DFT results

Compound	Symmetry	System	Functional	Result
SiOS	P212121	-	r2SCAN+rVV10	mass density 2.43 g/cc; energy relative to competing phases 85 meV per atom; cohesive energy E$_c$ 5.40 eV atom⁻¹
HfO(TeO3)	P21/c	-	r2SCAN+D4	magnetization M 0.00 μB/atom
beryllium-doped BAs with a dopant concentration of 10^18.8 cm⁻³, annealed at 575 °C after growth at 900 °C, an anion share of 0.5 and a hydrogen partial pressure of 10^−3 bar	-	-	HSE06 (33% exact exchange in cubic BN) defect energies in mass action	log10 of the hole concentration in cm⁻³ 18.80; supersaturation (μ − μ$_{sat}$) -0.106 eV
TbIrSi3	I4mm	(100) surface	r2SCAN	surface energy σ 1.33 J m-2
Pt$_2$Zn	I4/mmm, No. 139	(103) surface	PBE	surface energy σ 1.33 J m-2
MgCr$_2$Te$_3$	P6$_3$/mmc, No. 194	-	r2SCAN	mass density 5.76 g/cc; energy relative to competing phases 75 meV per atom; cohesive energy E$_c$ 3.13 eV atom⁻¹; N(E$_F$) 0.28 per eV per atom
SrAl$_2$Si$_2$	P-3m1, No. 164	(10-11) surface	r2SCAN	surface energy σ 0.62 J m-2
BaPt$_2$Al$_2$	P4/nmm, No. 129	-	r2SCAN	ΔE$_f$ -0.96 eV atom⁻¹
Tl$_3$NbS$_4$	I-43m, No. 217	-	r2SCAN+rVV10	volume 27.8 Å³ per atom
Ti$_3$C$_2$P$_2$	P-3m1, No. 164	(0001) surface	PET-MAD, on a structure that it relaxed and DFT didn't	Cl adsorption energy from a machine-learned potential (structure relaxed with the same potential) -0.25 eV; E$_{ads}$(OH) from MLIP relaxation -0.19 eV; ΔE$_{ads}$(Cl) − ΔE$_{ads}$(OH) (MLIP energies, MLIP-relaxed geometry) -0.07 eV
Ba$_2$Pd$_2$As	Immm, No. 71	-	r2SCAN	magnetization M 0.00 μB/atom
D8m Mo$_5$Si$_3$	-	(110) surface	PBE	surface energy σ 2.38 J m-2